{"compound": "ordered Nb2In0.5Ga0.5B", "space_group": "#187", "method": "DFT-PBEsol", "mean density of states in a window of roughly ±0.4 eV centred on E_F [states/eV per atom]": 0.327}
{"compound": "LaFeF6", "space_group": "Fm-3m", "system": "(001) surface, 8.5 Å film", "method": "DFT-PBEsol", "highest spin moment of any atom [μ_B]": 3.888}
{"compound": "CrIr4", "system": "(110) film, about 8 Å thick ({210} on the underlying cubic axes)", "method": "DFT-PBEsol", "vacuum work function [eV]": 5.08}
{"compound": "Rb2MnCl4", "space_group": "#139", "system": "chlorine-site iodine (next to 1 Mn), 1-in-16 replacement", "method": "DFT-PBEsol", "total spin moment per cell [μ_B]": 0.000, "highest spin moment of any atom [μ_B]": 4.332}
{"compound": "Ca2PdAu3In2", "space_group": "#156", "system": "neutral calcium vacancy defect (14-fold site), supercell size: 32 atoms, reference: pure elements", "method": "DFT-PBEsol", "formation enthalpy [eV]": 3.15}
{"compound": "(001)-oriented MgRhIn2 surface", "space_group": "#63", "system": "film 8.4 angstroms in thickness", "method": "DFT (LDA)", "vacuum work function [eV]": 3.87}
{"compound": "ordered Hf0.5Zr0.5TaSe4", "space_group": "#8", "method": "HSE12s", "mean density of states in a window of roughly ±0.4 eV centred on E_F [states/eV per atom]": 0.327}
{"compound": "RbK2TiCl6", "space_group": "#148", "method": "DFT-HSE06", "highest spin moment of any atom [μ_B]": 0.881, "energy of mixing ΔE_mix (reference states: K3TiCl6 and Rb3TiCl6, both in space group R-3) [meV/atom]": 6.008}
{"compound": "(100)-oriented VPd5 surface", "space_group": "#65", "system": "film 3.8 angstroms in thickness", "method": "DFT-r2SCAN", "mean density of states in a window of roughly ±0.2 eV centred on E_F [states/eV per atom]": 0.670, "spin polarization around the Fermi energy [%]": 48.20, "highest spin moment of any atom [μ_B]": 1.377}
{"compound": "Mg5Sc3", "space_group": "#65", "system": "scandium-site zirconium (14-fold site), 1-in-12 replacement", "method": "DFT-PBEsol", "mean density of states in a window of roughly ±0.4 eV centred on E_F [states/eV per atom]": 0.869}
{"compound": "(010)-oriented La6P5S surface", "space_group": "#12", "system": "film 6.3 angstroms in thickness", "method": "DFT-PBEsol", "mean density of states in a window of roughly ±0.2 eV centred on E_F [states/eV per atom]": 0.535}
{"compound": "La2NiGa10", "space_group": "#139", "method": "DFT-PBEsol", "E_form [eV/atom]": -0.52}
{"compound": "ordered W0.25Mo0.75Se1.75Te0.25", "space_group": "#6", "system": "neutral molybdenum vacancy defect (next to 6 Se), supercell size: 24 atoms, reference: pure elements", "method": "r2SCAN+D3(BJ)", "formation enthalpy [eV]": 5.17}
{"compound": "V5Si3", "space_group": "#193", "system": "silicon-site arsenic, 1-in-12 replacement", "method": "DFT-r2SCAN", "lattice constant a [angstrom]": 7.116, "unit-cell parameter c [angstrom]": 4.812, "mean dopant–neighbour distance over the 11 closest atoms [angstrom]": 2.610, "ΔV/V (per-atom volumes) [%]": 0.491}
{"compound": "(10-10)-oriented ScPdGa surface", "space_group": "#189", "system": "film 12.6 angstroms in thickness", "method": "PET-OMat-S (machine-learned potential)", "surface energy [J/m2]": 1.49}
{"compound": "(100)-oriented Ti4N3 surface", "space_group": "#139", "system": "film 4.2 angstroms in thickness", "method": "DFT-PBEsol", "computed E_gap [eV]": 0.00}